At the r2SCAN+U+rVV10 level, CdI2-type CoI2 (for T = 300 K) shows a lattice thermal conductivity of 2.2 W/(m K), an isotopically pure lattice thermal conductivity of 2.2 W/(m K), a lattice thermal conductivity in 100 nm grains of 1.8 W/(m K), a lattice thermal diffusivity of 1.7 mm²/s, an isochoric heat capacity of 1.29 MJ/(m³ K) and a heat capacity weighted anharmonic linewidth percent of frequency of 3.7.